crystal & case & method & remark & shortest bond length Ni-Si [Å] & longest bond length Ni-Si [Å] & bond length Ni-Cl (to the adsorbate) [Å] \\
\hline
pristine NiSi(010) in the Pnma setting with b as the smallest lattice parameter & surface Ni atom (bonded to 5 Si, and to Cl of the adsorbate; 0.2 Å above the adsorbate-free surface's top heavy atom) beside reacted WCl5 (split into Cl4W (on Ni and Si) and Cl (on Si)), θ = 0.89 nm⁻² & r2SCAN+rVV10 & the thin slab distorts; the surface is metastable, as it has a lower form; other products may be lower & 2.34 & 2.61 & 2.43 \\